1. MgCN2 (R-3m): r²SCAN closest C–N contact distance 1.22 angstrom, closest Mg–N contact distance 2.20 angstrom